Computed values

Compound; System; Theory; Remark; log10 k at 100 °C (high-pressure limit, k in cm³ molecule⁻¹ s⁻¹); log10 k at 200 °C (high-pressure limit, k in cm³ molecule⁻¹ s⁻¹); log10 k at 300 °C (high-pressure limit, k in cm³ molecule⁻¹ s⁻¹); log10 k at 400 °C (high-pressure limit, k in cm³ molecule⁻¹ s⁻¹)
Ga(C2H4)(C2H5)2 + H2O abstraction channel of the gas-phase Ga(C2H5)3 + OH reaction; -; transition-state theory with Eckart tunneling on PBE0-D3(BJ)//ωB97X-D3(BJ); "in ωB97M-V at 300 °C it's limited by collisions, so only an upper bound; overstated, as the saddle lies below the reactants"; -9.2; -9.2; -9.2; -9.1
gas-phase reaction Si(CH3)3(N(CH3)2) + C6H5OH → Si(CH3)3(OC6H5) + HN(CH3)2; "second reactant: a molecular model of a phenolic hydroxyl; surface modeled: an oxidised carbon mask, or a resist"; transition-state theory with Eckart tunneling on r2SCAN-D4//ωB97X-D3(BJ); "not checked against measurements; part of the path wasn't followed, so the barrier may be higher"; -22.6; -21.4; -20.5; -19.9
gas-phase reaction GeCl4 + HI → GeCl3I + HCl; -; transition-state theory with Eckart tunneling on r2SCAN-D4//ωB97X-D3(BJ); the same calculation in ωB97M-V missed its lab check on rates; -29.4; -25.9; -23.5; -21.9
gas-phase reaction SiCl(CH3)3 + cyclo[OSiH2OSiH2] → Si(CH3)3(OSiH2OSiH2Cl); "second reactant: a molecular model of a siloxane ring of two Si; surface modeled: silica"; transition-state theory with Eckart tunneling on ωB97M-V//ωB97X-D3(BJ); not checked against measurements; -24.5; -22.4; -21.1; -20.1
addition channel of the gas-phase WOF4 + CH3OH reaction leading to W(CH3O)(OH)F4; -; transition-state theory with Eckart tunneling on CCSD(T)//ωB97X-D3(BJ) (ωB97X-V for some structures); "not checked against measurements; may be far slower at low pressure; its basis overbinds saddles with such heavy atoms, so the barrier is probably too low"; -21.6; -20.2; -19.2; -18.4
the gas-phase reaction C6H5NH2 + Si(CH3)(OSiH3)3 → CH4 + Si(OSiH3)3(NHC6H5); "second reactant: a molecular model of a methyl; surface modeled: a low-k organosilicate"; transition-state theory with Eckart tunneling on r2SCAN-D4//ωB97X-D3(BJ); not checked against measurements; -43.2; -37.8; -34.1; -31.5
gas-phase abstraction Ru(PhEt)(chd) + CH3 → Ru(cyclo[C(CH2CH2)CHCHCHCHCH])(chd) + CH4; PhEt: ethylbenzene, chd: 1,3-cyclohexadiene; transition-state theory with Eckart tunneling on PW6B95-D3(BJ)//ωB97X-D3(BJ); not checked against measurements; -18.7; -17.8; -17.0; -16.5
gas-phase NH3 activation by IrCl(CO)3 through oxidative addition to yield IrH(NH2)Cl(CO)3; -; transition-state theory with Eckart tunneling on CCSD(T)//ωB97X-D3(BJ); "the same calculation in ωB97M-V missed its lab check on rates; may be far slower at low pressure; its basis overbinds saddles with such heavy atoms, so the barrier is probably too low"; -36.6; -31.8; -28.6; -26.3
gas-phase silylation Cu(P(CH3)3)(acac) + SiH4 → Cu(P(CH3)3)(SiH3) + Hacac; Hacac: acetylacetone (enol), acac: acetylacetonate; transition-state theory with Eckart tunneling on r2SCAN-D4//ωB97X-D3(BJ); not checked against measurements; -26.4; -23.6; -21.8; -20.5
gas-phase ligand exchange between MoF5 and SiH2Cl2 to form MoClF4 and SiH2ClF; -; transition-state theory with Eckart tunneling on PBE0-D3(BJ)//ωB97X-D3(BJ); not checked against measurements; -17.8; -17.3; -16.9; -16.5
gas-phase abstraction Ir(MeCp)(cod) + OH → Ir(cyclo[C(CH2)CHCHCHCH])(cod) + H2O; cod: 1,5-cyclooctadiene; transition-state theory with Eckart tunneling on r2SCAN-D4//ωB97X-D3(BJ); "not checked against measurements; overstated, as the saddle lies below the reactants"; -9.3; -9.4; -9.8; -10.2
gas-phase reaction SiH2I2 + CH3OH → SiHI2OCH3 + H2; -; transition-state theory with Eckart tunneling on CCSD(T)//ωB97X-D3(BJ); "the same calculation in ωB97M-V missed its lab check on rates; its basis overbinds saddles with such heavy atoms, so the barrier is probably too low"; -30.7; -27.4; -25.1; -23.5
addition channel of the gas-phase RuO4 + NH3 reaction leading to RuO2(NH2O)(OH); -; transition-state theory with Eckart tunneling on r2SCAN-D4//ωB97X-D3(BJ); "not checked against measurements; part of the path wasn't followed, so the barrier may be higher; may be far slower at low pressure"; -24.6; -22.1; -20.4; -19.2
reaction HfCl4(g) + SiH2Cl2(g) → Hf(SiHCl2)Cl3(g) + HCl(g); -; transition-state theory with Eckart tunneling on CCSD(T)//ωB97X-D3(BJ); "not checked against measurements; its basis overbinds saddles with such heavy atoms, so the barrier is probably too low"; -42.3; -36.4; -32.5; -29.7
gas-phase silylation TiCpCl3 + SiH4 → Ti(SiH3)Cl3 + CpH; -; transition-state theory with Eckart tunneling on r2SCAN-D4//ωB97X-D3(BJ); not checked against measurements; -48.1; -40.9; -36.1; -32.7
gas-phase abstraction Ru(EtCp)(dmpd) + CH3 → Ru(CH3C(CH2)CHC(CH2)CH2)(EtCp) + CH4; dmpd: 2,4-dimethylpentadienyl; transition-state theory with Eckart tunneling on PBE0-D3(BJ)//ωB97X-D3(BJ); not checked against measurements; -16.3; -15.8; -15.4; -15.0
gas-phase reaction SiHCl3 + CH3CH(CH3)OH → SiCl3OCH(CH3)2 + H2; -; transition-state theory with Eckart tunneling on ωB97M-V//ωB97X-D3(BJ); this method missed its lab check on rates; -30.1; -27.2; -25.2; -23.7
gas-phase ligand exchange between BBr3 and SiH2Cl2 to form BBr2Cl and SiH2BrCl; -; transition-state theory with Eckart tunneling on PBE0-D3(BJ)//ωB97X-D3(BJ); not checked against measurements; -28.6; -25.7; -23.7; -22.4
gas-phase reaction SiH(CH3)3 + N2H4 → Si(CH3)3(NHNH2) + H2; -; transition-state theory with Eckart tunneling on PBE0-D3(BJ)//ωB97X-D3(BJ); the same calculation in ωB97M-V missed its lab check on rates; -35.6; -31.1; -28.1; -26.0
gas-phase reaction MoOCl4 + H2O2 → MoO(OOH)Cl3 + HCl; -; transition-state theory with Eckart tunneling on PBE0-D3(BJ)//ωB97X-D3(BJ); the same calculation in ωB97M-V missed its lab check on rates; -17.3; -16.7; -16.2; -15.8
gas-phase reaction Al(CH3CH(CH3)O)(CH3)2 + Si(OH)(OSiH3)3 → Al(CH3CH(CH3)O)(CH3)(OH) + Si(CH3)(OSiH3)3; "second reactant: a molecular model of a lone silanol; surface modeled: silica"; transition-state theory with Eckart tunneling on PBE0-D3(BJ)//ωB97X-D3(BJ); not checked against measurements; -22.3; -21.6; -21.1; -20.7
gas-phase ligand exchange MoO2(acac)2 + AlH3 → MoH(O)2(acac) + AlH2(acac); acac: acetylacetonate; transition-state theory with Eckart tunneling on r2SCAN-D4//ωB97X-D3(BJ); "not checked against measurements; in ωB97M-V at 300 °C it's limited by collisions, so only an upper bound; overstated, as the saddle lies below the reactants; a second search found a slower path, over a saddle"; -9.4; -9.3; -9.3; -9.5
homogeneous gas reaction RhCl(CO)2 + H → Rh(CO)2 + HCl (abstraction by H); -; transition-state theory with Eckart tunneling on ωB97M-V//ωB97X-D3(BJ); "not checked against measurements; in ωB97M-V at 300 °C it's limited by collisions, so only an upper bound; part of the path wasn't followed, so the barrier may be higher; overstated, as the saddle lies below the reactants"; -8.7; -8.6; -8.6; -8.5
gas-phase reaction SiCl(CH3)3 + cyclo[OSiH2OSiH2OSiH2OSiH2] → Si(CH3)3(OSiH2OSiH2OSiH2OSiH2Cl); "second reactant: a molecular model of a siloxane ring of four Si; surface modeled: silica"; transition-state theory with Eckart tunneling on PBE0-D3(BJ)//ωB97X-D3(BJ); not checked against measurements; -35.9; -31.7; -28.9; -26.9